DFT results

formula	symmetry	system	theory	result
RuIn2	#123	neutral In on the Ru site, simulation box of 24 atoms	HISS	DOS within ~0.4 eV of EF 0.312 states/eV per atom
Mg3V2O8	Cmce	Na substituting for Mg (site 2 of 2), 1 in 6	r²SCAN+D3(BJ)	ΔE_sub 4.69 eV
monoclinic Ba2CoSi2O7	-	neutral H at an interstitial site, simulation box of 24 atoms	PBEsol+DMFT	highest long-lived on-site d-electron moment in the paramagnetic (PM) phase 2.884 Bohr magnetons; largest unscreened (instantaneous) d-shell local moment 2.906 Bohr magnetons
HfTiCu3	#129	(100) face, thickness t = 6.3 Å	r²SCAN	mean nearest-neighbour (NN) spacing 2.552 Å; vertical distance between the film's topmost and bottommost nuclei 4.855 Å; minimum atomic pair distance r_min 2.502 Å